When Pd2B (Pnnm) (ε = +2% along [001], all other strain components zero) is calculated with r2SCAN meta-GGA, the calculated electronic band gap is 0.0 eV.
We ran MACE-MPA-0 (machine-learned potential) on Pb3Sn2Se2Te3 (R3m) and found that its heat of formation is -0.4 eV per atom.
We ran HSE12s on L12 Ni3Ge and found that its min. optical phonon freq. at Γ (imag. as negative) is 156.0 cm-1.
We ran HSE06 hybrid DFT on ScPbIO6 (P312) (remark: without LO-TO splitting) and found that its highest Γ-point phonon frequency is 718 cm-1.